Q: What does r2SCAN+rVV10 give for the (001) surface of In4As3Te (I-42m) (ending in half a plane of As over 2 In)?
A: The half the trace of the surface stress tensor (tensile positive) is 1.5 N/m.

Task: estimate the r2SCAN result for YPt3P (100) (P4mm, No. 99) (Pt2P termination above YPt).
Answer: workfunction 5.07 eV

Q: What does r2SCAN with HSE06 band edges give for Al_Ca in CaAl4S7 (Pmn21, No. 31)?
A: The donor level (+/0) above Ev is 2.15 eV, the donor level (+/0) below Ec is 2.37 eV, the acceptor level (0/-) above Ev is 3.16 eV and the acceptor level (0/-) below Ec is 1.36 eV.

Q: What does r2SCAN with HSE06 band edges give for As_Se in zinc monoselenide (ZnSe) (growth conditions most conducive to defect formation) (remark: further charges may be stable)?
A: The midgap formation energy is 0.52 eV.

Q: What does r2SCAN with HSE06 band edges give for O on F's site in Ba(AsF6)F (P-1) (site 2i at 0.13 0.18 0.58)?
A: The donor level (+/0) above Ev is 1.28 eV, the donor level (+/0) below Ec is 5.10 eV, the acceptor level (0/-) above Ev is 2.66 eV and the acceptor level (0/-) below Ec is 3.73 eV.

Task: estimate the r2SCAN result for Bi6O8S (01-12) (R-3, No. 148) (BiO termination above O).
Answer: out-of-plane displacement of outer oxygen atoms (positive away from the slab centre) -0.29 angstrom and out-of-plane displacement of outer bismuth atoms (positive away from the slab centre) -0.34 angstrom

Q: What does r2SCAN with HSE06 band edges give for V_O in La2W2O9 (P-1, No. 2) (2i site, fractional coordinates 0.18, 0.53, 0.9, growth regime where this defect forms most readily) (remark: further charges may be stable)?
A: The formation energy in the +2 charge state with the Fermi level at the valence band maximum is -5.48 eV, the formation energy in the +1 charge state with the Fermi level at the valence band maximum is -2.02 eV and the formation energy in the 0 charge state with the Fermi level at the valence band maximum is 2.41 eV.

Q: What does r2SCAN with HSE06 band edges give for S_i in TlTaS3 (Pnma, No. 62) (remark: further charges may be stable)?
A: The transition level (4+/3+) above Ev is 0.39 eV, the transition level (4+/3+) below Ec is 0.71 eV, the triple donor level (3+/2+) above Ev is 0.41 eV, the triple donor level (3+/2+) below Ec is 0.68 eV, the transition level (2+/0) above Ev is 0.76 eV and the transition level (2+/0) below Ec is 0.34 eV.

Task: estimate the r2SCAN result for Mn3As2 (101) (C2/m, No. 12) (As termination above As and 2 Mn).
Answer: out-of-plane displacement of outer arsenic atoms (positive away from the slab centre) -0.09 angstrom

Task: estimate the r2SCAN result for TiTaMoGa (001) (P4mm, No. 99) (Ti termination above Mo).
Answer: workfunction 3.46 eV

Task: estimate the DD-RSH-CAM result for Te_I in bismuth tellurium iodide (BiTeI) (P21/m, No. 11) (remark: further charges may be stable).
Answer: acceptor level (0/-) above Ev 0.25 eV and acceptor level (0/-) below Ec 1.56 eV

Task: estimate the r2SCAN result for the (102) surface of YScIr2 (P4/mmm) (ending in Ir over YSc).
Answer: out-of-plane displacement of outer iridium atoms (positive away from the slab centre) -0.20 angstrom